According to r²SCAN+D3(BJ), a (110)-oriented Br1 Cs5 H4 surface in C2/m (slab thickness = 13.0 Å) has a calculated lowest direct bandgap of 2.693 eV.
At the DFT-HSE06 level, Br4 Cl2 Cs2 Po1 in I4/mmm shows a calculated lowest direct bandgap of 3.828 eV and an orientationally averaged effective hole mass (harmonic average) of 1.692 m_e.